| Compound | Space group | System | Method | Remark | Calculated band gap [eV] |
|---|---|---|---|---|---|
| Cs$_3$K$_2$NaP$_3$H$_3$ | R3, No. 146 | - | r2SCANh | - | 1.8 |
| (100)-oriented MgAl$_2$GeN$_4$ surface | I$\bar{4}$2m, No. 121 | 11.3 Å film | PBEsol | doubtful: the gap is so narrow that the bands may be crossed or inverted | 0.1 |
| (110)-oriented Ta$_2$Nb$_2$Ru surface | I4/mmm, No. 139 | 9.0 Å film | HSE06 | - | 0.0 |
| Mg$_3$Y$_3$CuZn$_2$ | P$\bar{6}$2m, No. 189 | - | PBEsol | - | 0.0 |